Calculated properties

Y2Ni3Ga in P63/mmc | r²SCAN | NN Ni–Ga separation 2.53 Å | NN Y–Ni separation 2.93 Å
Ca2O(OH)2 in P-3m1 | r2SCAN+rVV10 | in-plane (ab) hole effective mass 2.1 m_0 | hole effective mass along [001] 25 m_0
Li3CuU2S6 in P-1 | r²SCAN | calculated Eg (with SOC) 0.00 eV
Cs2AgNiCl6 in I4/mmm | r2SCAN+U+rVV10 | g(EF) 0.065 per eV per atom
La2Pd5Cu2Ag in P4/mbm | r²SCAN | Vzz(La) 2.76 ×10²¹ V/m² | EFG asymmetry parameter η at the La site 0.32 | absolute value of the nuclear quadrupole coupling constant of lanthanum 13.7 MHz | highest pure quadrupole resonance frequency of lanthanum 2.91 MHz | Vzz(Cu) -8.05 ×10²¹ V/m² | EFG asymmetry parameter η at the Cu site 0.35
Ti4SnTe8 in F-43m | r2SCAN+rVV10 | unsigned on-site spin magnetic moment (Ti, w/ SOC) 0.80 μ_B
ZnInGaSe2S2 in P1 | r²SCAN | stiffness matrix element C11 58.3 GPa | stiffness matrix element C12 28.2 GPa | stiffness matrix element C13 34.8 GPa | stiffness matrix element C22 59.9 GPa | stiffness matrix element C23 35.0 GPa | stiffness matrix element C33 63.1 GPa
Ti2Co2RhIrAl2 in P-4m2 | r²SCAN | unsigned on-site spin magnetic moment (Co, w/ SOC) 1.39 μ_B | total spin moment M_spin with spin–orbit coupling (SOC) 0.07 μB per formula unit
Ta6W5Fe in Immm | r²SCAN | DOS at EF with SOC 0.50 per eV per atom | cohesive energy Ec including the spin-orbit interaction 7.37 eV/atom
AgZn2 in Cm | r²SCAN | atomic volume 15.2 Å3/atom
NaAgSr2Cl6 in R3 | r2SCAN+rVV10 shifted to the HSE06 gap | refractive index in the long-wavelength limit 1.68 | electronic dielectric constant 2.81 | n at 589 nm 1.70 | zero-frequency electronic birefringence Δn(0) 0.010 | optical birefringence at 589 nm 0.011 | Abbe value 46
Ba2AlSbTe5 in Cmc2_1 | r2SCAN+rVV10 | stiffness matrix element C44 12.8 GPa | stiffness matrix element C55 31.4 GPa | stiffness matrix element C66 20.5 GPa
La3PSe6 in Cmc2_1 | r2SCAN+rVV10 | distance to the convex hull 133 meV/atom | cohesive energy Ec 4.95 eV/atom | density 5.07 g/cm3
Ba3PaTi2O9 in P-3m1 | HSE06 | calculated smallest valence-to-conduction band separation at the same k-point 0.70 eV
TiAgIn in Cmcm | r²SCAN | In 5p orbital occupancy per atom 2.7 | In 5p-band center vs. EF (occupied states) -2.96 eV
ramanite-(Cs) (CsB5O6(OH)4·2H2O) | r2SCAN with spin–orbit coupling | energy separation of the spin-split valence bands 0.00 meV | valence-band linear Rashba/Dresselhaus spin-splitting coefficient 0.00 eV Å | conduction-band spin splitting 0.00 meV | spin-splitting coefficient αCB 0.00 eV Å